r2SCAN+rVV10 predicts that rhombohedral PdTi3Se6 in #148 has a G of 35 GPa and a Young's modulus of elasticity of 88 GPa.
HSE06 gives tetragonal manganomanganic oxide (Mn3O4) in #141 (temperature: 300) a HSE06-BTE ratio of four-phonon to total scattering for heat-conducting modes at T = 300 K of 6.6 % and a phonon mean free path at which the normalized cumulative κ_L reaches 0.5 (BTE with HSE06, T = 300 K) of 60.1 nm.
r2SCAN+U predicts that triclinic GaRh2V3O12 in #2 has a net spin moment of 0.00 μB per atom.
r2SCAN predicts that monoclinic Bi6Zn2Ru8O27 in #5 has a formation energy from the elements of -1.22 eV/atom.
r2SCAN predicts that tetragonal AgZn2GaO4 (112) in #121 has a γ_surf of 1.14 J/m^2.
HSE06+D3 predicts that trigonal Bi4SiS7 in #164 has a net spin moment of 0.00 μB per atom.
r2SCAN+rVV10 predicts that tetragonal RbLaSi(CN2)4 in #82 has a G of 14 GPa and a Young's modulus of elasticity of 36 GPa.
r2SCAN gives hexagonal TiWNi6 in #187 a majority-minus-minority spin polarisation of the current of 0.00 %, a minimum directional plasma frequency of 3.15 eV, a maximum directional plasma frequency ω_p,max of 3.17 eV, a ρ × λ of 17.9 10⁻¹⁶ Ω m², a resistivity times electron mean free path along the axis where the product is smallest of 16.7 10⁻¹⁶ Ω m² and a resistivity–mean free path product along the least favorable axis of 18.6 10⁻¹⁶ Ω m².
HSE06 gives monoclinic Li4Sr2MgSi2N6 in #12 a calculated bandgap of 4.18 eV.
r2SCAN predicts that wilkmanite (Ni3Se4) in C2/m has a majority-minus-minority spin polarisation of the current of 37 %, a minimum directional plasma frequency of 3.18 eV, a maximum directional plasma frequency ω_p,max of 3.54 eV, a ρ × λ of 20.8 10⁻¹⁶ Ω m², a resistivity times electron mean free path along the axis where the product is smallest of 18.8 10⁻¹⁶ Ω m² and a resistivity–mean free path product along the least favorable axis of 22.4 10⁻¹⁶ Ω m².
HSE06 gives tetragonal Zn2SiTe4 in #121 a calculated bandgap of 2.04 eV.
Measurements on Cu (Fm-3m) find a mean surface energy of 1.67 J/m². r2SCAN+rVV10 gives fcc copper (111) a γ_surf of 1.89 J/m^2.